Task: estimate the DFT (r2SCAN) result for NiPd2Te2 in Ibam.
Answer: shear modulus 27.2 GPa, Young's modulus 74.6 GPa, Poisson ratio 0.37, density 9.37 g/cm³, hydrostatic bulk modulus 92.6 GPa and universal anisotropy index 0.74

Q: What does r²SCAN+U give for SrCo(SeO₄)₂ in R3̄, no. 148?
A: The elastic constant (C15) is -2.0 GPa.

Task: estimate the DFT (r2SCAN) result for AgMnS₂ in C2/m, no. 12.
Answer: net magnetic moment 0.00 μB per atom

Task: estimate the DFT (r2SCAN) result for CuAmOS in P4/nmm.
Answer: resistivity times mean free path along worst axis 115 ×10⁻¹⁶ Ω m² and spin polarisation of current 100 %

Task: estimate the DFT (r2SCAN) result for LaCuAl in P2₁/c, no. 14.
Answer: unscreened plasma energy of free electrons 2.69 eV, least unscreened plasma energy over polarisations 2.39 eV, lowest plasmon 12.51 eV, plasmonic quality −ε1/ε2 at 633 nm 0.13, sunlight absorbed by an opaque piece 41 % and daylight through a 10 nm film 25 %

Task: estimate the hybrid DFT (HSE06) result for Ac₂NiO₄ in I4/mmm, no. 139.
Answer: sizes of the largest moments within atomic spheres (Ni) 1.64 μB

Q: What does DFT (r2SCAN) give for Mg₂InGa₂ in P4/mbm, no. 127?
A: The permittivity at 633 nm (ε1) is -31 and the permittivity at 633 nm (ε2) is 17.

Task: estimate the r²SCAN+rVV10 result for C12H11BrO4 in P-1.
Answer: nearest neighbours (C–H) 1.08 Å, nearest neighbours (C–O) 1.22 Å, nearest neighbours (C–C) 1.36 Å and nearest neighbours (C–Br) 2.02 Å